{"formula": "La2CuAuZn4Ge2", "sg": "Amm2", "xc": "HSE06 hybrid DFT", "average DOS within approximately ±0.4 eV of the Fermi level [states/eV per atom]": 0.329}
{"formula": "tetragonal MoCo3Al2", "sg": "P4/mmm, tetragonal", "xc": "optPBE-vdW", "average DOS within approximately ±0.4 eV of the Fermi level [states/eV per atom]": 0.611}
{"formula": "cubic Sc4FeRu3", "sg": "Im-3m, cubic", "xc": "WC", "average DOS within approximately ±0.4 eV of the Fermi level [states/eV per atom]": 1.008, "spin polarisation in the vicinity of the Fermi level [%]": -39.02, "maximum local spin moment [Bohr magnetons]": 1.628}
{"formula": "Ag3Ga3S3Te2Se", "sg": "P31m", "case": "on the lattice of In3Ga3S3Te2Se", "xc": "r²SCAN+D3(BJ)", "average DOS within approximately ±0.4 eV of the Fermi level [states/eV per atom]": 0.463}
{"formula": "rhombohedral GeSi11C2", "sg": "R3m, rhombohedral", "case": "-2.4% [0001] uniaxial strain", "xc": "GFN1-xTB (tight binding)", "average DOS within approximately ±0.4 eV of the Fermi level [states/eV per atom]": 0.116}
{"formula": "tetragonal Cr2RuIr5", "sg": "I4/mmm, tetragonal", "xc": "TASK", "remark": "doubtful", "average DOS within approximately ±0.4 eV of the Fermi level [states/eV per atom]": 0.736, "spin polarisation in the vicinity of the Fermi level [%]": 19.06, "maximum local spin moment [Bohr magnetons]": 3.061}
{"formula": "monoclinic Y3HfZr2P6", "sg": "C2/m, monoclinic", "xc": "DFT (PBEsol)", "average DOS within approximately ±0.4 eV of the Fermi level [states/eV per atom]": 0.358, "G_VRH [GPa]": 72.03, "Hill Young's modulus EH [GPa]": 179.8, "maximum zone-centre vibrational frequency of the computational cell [cm-1]": 346.8, "ΔE_mix vs. R-3m YHfP2 and R-3m YZrP2 [meV per atom]": -0.34, "VRH Poisson's ratio": 0.248}
{"formula": "Ge4S7Te", "sg": "R3m", "xc": "DFT (PBEsol)", "average DOS within approximately ±0.4 eV of the Fermi level [states/eV per atom]": 0.294, "G_VRH [GPa]": 14.02, "Hill Young's modulus EH [GPa]": 38.43, "c11 [GPa]": 69.71, "c12 [GPa]": 33.24, "c13 [GPa]": 35.87}
{"formula": "cubic Hf3ZrRu4Sb4", "sg": "P-43m, cubic", "xc": "r2SCAN meta-GGA", "average DOS within approximately ±0.4 eV of the Fermi level [states/eV per atom]": 1.011, "maximum zone-centre vibrational frequency of the computational cell [cm-1]": 203.9, "ΔE_mix vs. F-43m HfRuSb and F-43m ZrRuSb [meV per atom]": -0.245}
{"formula": "1T-VSe2", "xc": "DFT-LDA", "average DOS within approximately ±0.4 eV of the Fermi level [states/eV per atom]": 0.731, "spin polarisation in the vicinity of the Fermi level [%]": 10.59, "maximum local spin moment [Bohr magnetons]": 0.548}
{"formula": "orthorhombic V3SnO8", "sg": "Immm, orthorhombic", "xc": "DFT (PBEsol)", "average DOS within approximately ±0.4 eV of the Fermi level [states/eV per atom]": 0.447, "spin polarisation in the vicinity of the Fermi level [%]": 89.71, "G_VRH [GPa]": 102.4, "Hill Young's modulus EH [GPa]": 267.7, "maximum zone-centre vibrational frequency of the computational cell [cm-1]": 713.3, "maximum local spin moment [Bohr magnetons]": 0.980}
{"formula": "orthorhombic HfNb5Pd2", "sg": "Immm, orthorhombic", "xc": "SCAN+rVV10", "average DOS within approximately ±0.4 eV of the Fermi level [states/eV per atom]": 0.991}
{"formula": "Sc2HfIn3", "sg": "P4/mmm", "xc": "N12", "average DOS within approximately ±0.4 eV of the Fermi level [states/eV per atom]": 0.854}
{"formula": "rhombohedral In3Sn2PbSb3", "sg": "R3, rhombohedral", "xc": "r²SCAN-L", "average DOS within approximately ±0.4 eV of the Fermi level [states/eV per atom]": 0.391, "ΔE_mix vs. P3m1 InSnSb and P3m1 InPbSb [meV per atom]": 3.792}
{"formula": "hexagonal AlB2", "sg": "P6/mmm, hexagonal", "xc": "HSE12", "average DOS within approximately ±0.4 eV of the Fermi level [states/eV per atom]": 0.101}
{"formula": "Y4GePTe2", "sg": "P2/m", "xc": "optPBE-vdW", "average DOS within approximately ±0.4 eV of the Fermi level [states/eV per atom]": 0.296}
{"formula": "orthorhombic Co4Al2InGe", "sg": "Pmmm, orthorhombic", "xc": "PBEsol+SOC", "average DOS within approximately ±0.4 eV of the Fermi level [states/eV per atom]": 0.571, "maximum local spin moment [Bohr magnetons]": 0.597, "maximum absolute m_orb over all atomic sites [Bohr magnetons]": 0.036}
{"formula": "monoclinic La4Ga2Si3Ge3", "sg": "C2, monoclinic", "xc": "HSE06 hybrid DFT", "average DOS within approximately ±0.4 eV of the Fermi level [states/eV per atom]": 0.323}
{"formula": "Nb3W2", "sg": "Fmmm", "xc": "HSE06 hybrid DFT", "average DOS within approximately ±0.4 eV of the Fermi level [states/eV per atom]": 0.741}
{"formula": "tetragonal MgZn3Zr4Rh4", "sg": "I4mm, tetragonal", "xc": "r2SCAN meta-GGA", "average DOS within approximately ±0.4 eV of the Fermi level [states/eV per atom]": 0.592}
{"formula": "orthorhombic PdCd2Au", "sg": "Fmmm, orthorhombic", "xc": "r2SCAN meta-GGA", "average DOS within approximately ±0.4 eV of the Fermi level [states/eV per atom]": 0.327, "maximum zone-centre vibrational frequency of the computational cell [cm-1]": 165.9}
{"formula": "tetragonal SrRhSn", "sg": "P4/nmm, tetragonal", "xc": "r²SCAN+D3(BJ)-ATM", "average DOS within approximately ±0.4 eV of the Fermi level [states/eV per atom]": 0.708}
{"formula": "tetragonal PNbO4", "sg": "I41/a, tetragonal", "xc": "DFT-LDA", "average DOS within approximately ±0.4 eV of the Fermi level [states/eV per atom]": 0.515}
{"formula": "Nb2CSe2", "sg": "C2/m", "xc": "r²SCAN+D3(BJ)+SOC", "average DOS within approximately ±0.4 eV of the Fermi level [states/eV per atom]": 0.234}
{"formula": "Y2Ni4Si2AsP", "sg": "Amm2", "xc": "r²SCAN+rVV10", "average DOS within approximately ±0.4 eV of the Fermi level [states/eV per atom]": 0.474}
{"formula": "tetragonal Rh4NiPtAl6", "sg": "I4/mmm, tetragonal", "xc": "DFT (PBEsol)", "average DOS within approximately ±0.4 eV of the Fermi level [states/eV per atom]": 0.415, "G_VRH [GPa]": 55.25, "Hill Young's modulus EH [GPa]": 151.8, "maximum zone-centre vibrational frequency of the computational cell [cm-1]": 376.1, "ΔE_mix vs. P4/mmm Rh2NiAl3 and P4/mmm Rh2PtAl3 [meV per atom]": -1.994, "VRH Poisson's ratio": 0.374}
{"formula": "tetragonal Y2CuLiC", "sg": "P4/mmm, tetragonal", "xc": "BEEF-vdW", "average DOS within approximately ±0.4 eV of the Fermi level [states/eV per atom]": 0.789}
{"formula": "BaCaNiSbO6", "sg": "F-43m", "xc": "BLYP", "remark": "doubtful: the average over energy may be far from the value at the Fermi level itself, and can even change the other way", "average DOS within approximately ±0.4 eV of the Fermi level [states/eV per atom]": 0.331}
{"formula": "Zr3Ta6BC2", "sg": "C2/m", "xc": "AM05", "average DOS within approximately ±0.4 eV of the Fermi level [states/eV per atom]": 0.586}
{"formula": "orthorhombic Zr2Ta2SiGe", "sg": "Imma, orthorhombic", "case": "-1% (001) biaxial strain", "xc": "r2SCAN meta-GGA", "average DOS within approximately ±0.4 eV of the Fermi level [states/eV per atom]": 0.365, "E(ε) − E(0) [meV per atom]": 4.293, "⟨σ∥⟩ (tension positive) [GPa]": -3.822}
{"formula": "monoclinic Fe6Co2NiPd3", "sg": "C2/m, monoclinic", "xc": "r2SCAN meta-GGA", "remark": "doubtful: it relaxed to a cell whose proportions differ from the given one's by over 8%", "average DOS within approximately ±0.4 eV of the Fermi level [states/eV per atom]": 0.697, "spin polarisation in the vicinity of the Fermi level [%]": -67.46, "maximum zone-centre vibrational frequency of the computational cell [cm-1]": 302.6, "maximum local spin moment [Bohr magnetons]": 3.203}
{"formula": "cubic MgAuAl", "sg": "F-43m, cubic", "xc": "r2SCAN meta-GGA", "average DOS within approximately ±0.4 eV of the Fermi level [states/eV per atom]": 0.376, "maximum zone-centre vibrational frequency of the computational cell [cm-1]": 281.9}